Simulation summary

GaN, As replacing N complexed with Mn replacing Ga, charge +1, spin 3/2, about Cs symmetry, nucleus: As with 1 Mn at 2.28 Å and 3 Ga at 2.30 to 2.31 Å, part of the defect, 2.28 Å from the atom with the most spin by r2SCAN on HSE06 geometries (remark: the isotropic part lacks core polarization; in a test radical the isotropic part was over 25% off the all-electron value) => ⁷⁵As isotropic hfcc -25.8 MHz, b(⁷⁵As) (anisotropic hf term, A∥ = a + 2b) -18.5 MHz
zinc-blende GaAs [F-43m], Te on As's site next to a vacancy of Ga, charge -1, spin 1/2, about Cs symmetry, nucleus: As with 4 Ga at 2.45 to 2.47 Å, 4.05 Å from the atom with the most spin by hybrid DFT (HSE06) (remark: sensitive to the k-mesh; the isotropic part lacks core polarization; in a test radical the isotropic part was over 25% off the all-electron value) => ⁷⁵As isotropic hfcc 18.3 MHz, b(⁷⁵As) (anisotropic hf term, A∥ = a + 2b) 15.3 MHz
rutile GeO2 [P42/mnm], As on Ge's site next to Si on Ge's site, charge 0, spin 1/2, about C2v symmetry, nucleus: As with 6 O at 1.94 to 1.95 Å, part of the defect and with the most spin by DD-PBE0 on HSE06 geometries (remark: this charge is never the stable one; the isotropic part lacks core polarization) => ⁷⁵As isotropic hfcc 8204 MHz, b(⁷⁵As) (anisotropic hf term, A∥ = a + 2b) -3.81 MHz
quartz (SiO2) [P3221], As replacing Si complexed with Sn replacing Si, charge 0, spin 1/2, about C1 symmetry, nucleus: As with 4 O at 1.74 to 1.83 Å, part of the defect and with the most spin by hybrid DFT (HSE06) (remark: this charge is never the stable one; the isotropic part lacks core polarization; in a test radical the isotropic part was over 25% off the all-electron value) => ⁷⁵As isotropic hfcc 4159 MHz, b(⁷⁵As) (anisotropic hf term, A∥ = a + 2b) 98.9 MHz